{"compound": "amorphous gallium zinc oxide with an atomic Ga:Zn ratio of 1:1", "system": "nearest metal to an H on metal at interstitial H (charge -1)", "method": "r2SCAN ΔSCF", "remark": "not checked against measurements; a learned potential made the glass; some sites include a lasting rearrangement of the glass; most sites probably have a lower form", "Zn 2p binding energy shift scatter (1σ, 6 sites where the selected atom is Zn) [eV]": 0.33}